First-principles data

formula & space group & system & theory & remark & result \\
\hline
β-Si3N4(0001) surface with 6.0 NH2 and 6.0 NH groups per nm² & - & N atom (in C10H24N3W; bonded to C and W; one of 2 alike) of the adsorbed product of the step N-H* + W(NtBu)2(NMe2)2 → N-W(NtBu)2(NMe2)* + HNMe2, 0.67 nm⁻² coverage & PBEsol ΔSCF on r2SCAN+rVV10 geometries & not checked against measurements; the product may have lower forms & core-level N 1s binding-energy shift (relative to N bonded to C and W in gaseous W(NtBu)2(NMe2)2) -0.98 eV \\
molybdenum nitride Mo2N & I41/amd & Mn diffusing by the vacancy mechanism, substituting for Mo, as a complex with a vacant Mo site & RPBE on r2SCAN geometries & not checked against measurements; the host's order may not be its lowest; the perfect host can distort, which makes this less sure; the ideal crystal is unstable in this method; a lower path may be missing; activation energies built on it missed their lab check & E_m along [100] 2.36 eV; upper bound on the migration barrier for three-dimensional diffusion 2.49 eV; highest transition-state energy among the impurity hops, referenced to the ground-state impurity–vacancy complex 0.59 eV \\
cyclo[CCHCHCHCH]* → CHCHCHCHC* on the N/Ti-terminated (100) surface of TiN & - & - & r2SCAN+rVV10//rev-vdW-DF2 & not checked against measurements & ΔE_r (each adsorbed species calculated separately) 1.59 eV \\
gas-phase electron-impact dissociative ionization PtO2 + e⁻ → O⁺ + PtO + 2e⁻ & - & - & B2GP-PLYP-D3(BJ)//ωB97X-D3(BJ) & not checked against measurements & E_th (thermochemical, 0 K) 19.02 eV \\
Langmuir–Hinshelwood step MoF6* + AlH3* → MoF5* + AlH3F* on Mo(110) & - & - & optB88-vdW//rev-vdW-DF2 & the same calculation in rev-vdW-DF2 missed its lab check; an adsorbed state has a lower form, perhaps behind a barrier; only an estimate, as no saddle converged; a reactant or product has no intact minimum; further bonds break past the saddle & reaction barrier referenced to the separately adsorbed reactants 1.43 eV \\
alpha-Al2O3 & R-3c & Sb replacing Al, charge -3, spin 1/2, about C1 symmetry, nucleus: Al with 6 O at 1.82 to 1.99 Å, 4.65 Å from the atom with the most spin & PBEsol on HSE06 geometries & this charge is never the stable one; the isotropic part lacks core polarization & ²⁷Al isotropic hyperfine coupling constant 42.7 MHz; ²⁷Al anisotropic hyperfine constant b (A∥ = a + 2b) 1.64 MHz \\
Al(C2H5)F* dissociation to Al(C2H5)* + F* on the CoAl(110) surface exposing both Al and Co & - & - & rev-vdW-DF2 & this method missed its lab check & forward activation barrier from the adsorbed reactant 0.62 eV \\
gas-phase reaction In(SiH3)3 → In(SiH3)2 + SiH3 & - & - & ωB97M(2)//PBE0-D3(BJ) & not checked against measurements & BDE_298 256.9 kJ/mol \\
amorphous InGaZnO4 with 6.9 OH per nm² & - & surface Ga atom (bonded to 3 O, and to O of the adsorbate; 1.1 Å below the adsorbate-free surface's top heavy atom) beside the adsorbed product of the step O-GaMe2* + H2O → O-GaMe(OH)* + CH4 (earlier: GaMe3 binds at O-H and loses Me as CH4), coverage 0.86 per nm² & PBEsol ΔSCF on r2SCAN+rVV10 geometries & its lab check passed, but had no case like this; one small patch, and a learned potential made the glass; the surface is metastable, as it has a lower form; its calibration, in a metal, may not carry over; the product may have lower forms & Ga 2p3/2 core-level binding energy (CLBE, from the surface's pre-adsorption vacuum level, aligned to one measured peak) 1122.28 eV \\
a free-standing (-101) film of 8 cation layers cut from monoclinic (P21/c) Hf0.5Zr0.5O2 & - & Hf and Zr in alternate planes, with 1 NH3 taken up on each face per 35 Å² cell & LDA on r2SCAN+rVV10 geometries & not checked against measurements & surface energy (mean of both faces, relative to the crystal and free NH3 at 0 K) 1.01 J m-2; ΔE vs. bulk m-phase (P21/c) and free NH3 at 0 K 276.8 meV per cation; E_ads per NH3 on the clean slab (negative if exothermic) -1.237 eV \\
chain-C6 adsorbed on Ni/Si-terminated NiSi(111) & - & chain-C6: a chain of bare carbon atoms & rev-vdW-DF2 & the surface itself rearranges & shortest interfacial C–Si bond, adsorbate C to surface Si 1.81 angstrom; shortest interfacial C–Ni bond, adsorbate C to surface Ni 1.97 angstrom; length of the longest C-C bond within the adsorbed species 1.45 angstrom \\
gaseous InH2(NHtBu)⁺ & - & doublet, cation of: (tert-butylamido)dihydridoindium & ωB97X-D3(BJ) & - & Hirshfeld charge of the indium atom 0.69 e; Hirshfeld atomic charge of each terminal H bound to the In centre -0.07 e; Hirshfeld charge on the tert-butylamido ligand 0.46 e; Hirshfeld spin population on the In atom 0.02; spin population (Hirshfeld) of each terminal hydrogen attached to the central indium 0.01; Hirshfeld spin population on the tert-butylamido ligand 0.96 \\